Simulation summary

compound; case; theory; remark; result
a Ge vacancy with added H near the interface of pseudomorphic Si0.5Ge0.5 on Si(001); 3.5 Å into the Si0.5Ge0.5 from interface 1; r²SCAN; "one site in one model; not checked against measurements"; "E_b(H) at constant q = -1 (vs. free H atom, E_b > 0 means bound) 2.82 eV; E_b(H) at constant q = -2 (vs. free H atom, E_b > 0 means bound) 2.60 eV; H binding energy E_b (free-atom reference, positive if bound, E_F at Si0.5Ge0.5 midgap) 2.81 eV; H binding energy E_b (free-atom reference, positive if bound, E_F at the Si0.5Ge0.5 CBM) 2.61 eV"
C on O's site with added H near the interface of amorphous Al2O3 on amorphous In3GaZn2O8; 5.3 Å into the amorphous In3GaZn2O8 from interface 1; HISS; "one site in one model; includes a wider rearrangement of the stack; an unsure charge correction; the passivant doesn't stay bonded at the defect; its depth differs with its charge; not checked against measurements"; "binding energy of H relative to a free H atom (positive if bound), Fermi level at the VBM of amorphous In3GaZn2O8 5.94 eV; H binding energy with E_F at midgap of a-In3GaZn2O8 (free-atom reference, positive = bound) 4.35 eV; energy released on binding a free H atom, with the Fermi level at the conduction-band minimum of amorphous In3GaZn2O8 3.39 eV"
defect complex of an oxygen vacancy and an added hydrogen atom near the a-La2O3/a-HfO2 heterointerface; z = 0.5 Å into amorphous HfO2, with z = 0 at interface 1; HSE06; "one site in one model; a lower structure may be missing; the passivant doesn't stay bonded at the defect; includes a wider rearrangement of the stack; not checked against measurements"; "E_b(H) at constant q = +2 (vs. free H atom, E_b > 0 means bound) 1.55 eV; binding energy of H relative to a free H atom (positive if bound), Fermi level at the VBM of amorphous La2O3 5.31 eV; H binding energy with E_F at midgap of a-La2O3 (free-atom reference, positive = bound) 2.95 eV"
an N dangling bond (backed by two Si) with added H near the interface of Si3N4 on the polar faces of Al0.25Ga0.75N; 4.6 Å into the amorphous Si3N4 from interface 2, the N face, (000-1), of Al0.25Ga0.75N against Si3N4; HISS; "one site in one model; the defect moves or rebonds away from this site; a lower structure may be missing; not checked against measurements"; energy gain upon attaching an isolated hydrogen atom with the electron chemical potential at the VBM of Al0.25Ga0.75N 3.37 eV
C on O's site with added H near the interface of amorphous HfO2 on amorphous InGaZn4O7; 3.7 Å into the amorphous InGaZn4O7 from interface 1; HSE06; "one site in one model; a nearby site is lower; a lower state of another sort isn't counted; includes a wider rearrangement of the stack; the passivant doesn't stay bonded at the defect; an unsure charge correction; not checked against measurements"; binding energy of H relative to a free H atom (positive if bound), Fermi level at the VBM of amorphous InGaZn4O7 5.53 eV
Al on Ga's site with added H near the interface of amorphous Al2O3 on β-Ga2O3(-201); 0.5 Å into the β-Ga2O3 from interface 1; HISS; "one site in one model; not checked against measurements"; "binding energy (positive if bound) relative to a free H atom (Fermi level at the VBM of β-Ga2O3) 6.25 eV; binding energy (positive if bound) relative to a free H atom (Fermi level at mid-gap of β-Ga2O3) 3.57 eV; binding energy (positive if bound) relative to a free H atom (Fermi level at the CBM of β-Ga2O3) 0.89 eV"
an O vacancy with added H near the interface of orthorhombic Hf0.5Zr0.5O2(100) on amorphous SiO2; 0.7 Å into the orthorhombic Hf0.5Zr0.5O2 from interface 1; HSE06; "one site in one model; the defect moves or rebonds away from this site; the passivant doesn't stay bonded at the defect; includes a wider rearrangement of the stack; its depth differs with its charge; not checked against measurements"; binding energy (positive if bound) relative to a free H atom (Fermi level at mid-gap of orthorhombic Hf0.5Zr0.5O2) 2.87 eV
an O dangling bond (backed by one Ge) with added H near the interface of GeO2 on Ge(110); 1.6 Å into the amorphous GeO2 from interface 1; r²SCAN; "one site in one model; the defect moves or rebonds away from this site; its rebonding leaves an atom further out short of a bond; a lower structure may be missing; not checked against measurements"; "E_b(H) at constant q = 0 (vs. free H atom, E_b > 0 means bound) 3.68 eV; H detachment energy to a free atom (electron chemical potential at the Ge valence band top, positive if bound) 3.68 eV; BE relative to gas-phase atomic H (E_F = (E_C + E_V)/2 of Ge, positive = favorable binding) 3.68 eV; H detachment energy to a free atom (electron chemical potential at the Ge conduction band bottom, positive if bound) 3.68 eV"
complex of hydrogen with silicon-site phosphorus close to where Si2N2O meets (001)-oriented Si; 3.5 Å deep in Si, measured from interface 1; HISS; "one site in one model; includes a wider rearrangement of the stack; an unsure charge correction; not checked against measurements"; "E_b(H) at constant q = +1 (vs. free H atom, E_b > 0 means bound) 3.13 eV; H detachment energy to a free atom (electron chemical potential at the Si valence band top, positive if bound) 4.00 eV; BE relative to gas-phase atomic H (E_F = (E_C + E_V)/2 of Si, positive = favorable binding) 3.30 eV; H detachment energy to a free atom (electron chemical potential at the Si conduction band bottom, positive if bound) 3.13 eV"
H-decorated V_N near the interface between SiO2 and the polar GaN surfaces; SiO2/GaN interface 1, gallium-polar (0001) orientation of the GaN, 1.3 Å into the GaN; r²SCAN; "one site in one model; the defect moves or rebonds away from this site; includes a wider rearrangement of the stack; its depth differs with its charge; not checked against measurements"; "E_b(H) at constant q = +1 (vs. free H atom, E_b > 0 means bound) 2.02 eV; E_b(H) at constant q = 0 (vs. free H atom, E_b > 0 means bound) 3.33 eV; H binding energy E_b (free-atom reference, positive if bound, E_F at the GaN CBM) 3.33 eV"
defect complex of an aluminum vacancy and an added hydrogen atom near the a-Al2O3/a-InGaZnO4 heterointerface; z = 1.8 Å into amorphous Al2O3, with z = 0 at interface 1; HISS; "one site in one model; includes a wider rearrangement of the stack; not checked against measurements"; "E_b(H) at constant q = -2 (vs. free H atom, E_b > 0 means bound) 5.58 eV; energy released on binding a free H atom, with the Fermi level at the conduction-band minimum of amorphous InGaZnO4 3.56 eV"
C on O's site with added H near the interface of amorphous Al2O3 on bixbyite In2O3(001); 0.4 Å into the amorphous Al2O3 from interface 1; HSE06; "one site in one model; includes a wider rearrangement of the stack; the passivant doesn't stay bonded at the defect; an unsure charge correction; not checked against measurements"; "E_b(H) at constant q = +5 (vs. free H atom, E_b > 0 means bound) 4.68 eV; hydrogen binding energy referenced to the isolated atom in the n-type limit (Fermi energy at the CBM of bixbyite In2O3, positive if favorable) 3.19 eV"
V_Si–H complex near the interface of Si3N4 on Si(001); 3.8 Å deep in Si, measured from interface 1; r²SCAN; "one site in one model; the defect moves or rebonds away from this site; includes a wider rearrangement of the stack; not checked against measurements"; E_b(H) at constant q = -2 (vs. free H atom, E_b > 0 means bound) 2.25 eV